Calculated properties

compound  space group  system  method  result
MgZnO2  R-3m  (11-20) surface, 7.6 Å film  PBE  ionization potential 4.72 eV
half-Heusler LuNiSb  -  (110)-oriented surface, 6.6 Å thin film  PBEsol  E_vac − E_F 4.05 eV
LiAgTa2Te6  C2/m  -  PBEsol  minimum optical phonon frequency ω_min at the Γ point (imaginary modes negative) -45.12 cm-1
Y₂AlSi₂  Immm  (100)-oriented surface, 8.1 Å thin film  PBE  E_vac − E_F 3.62 eV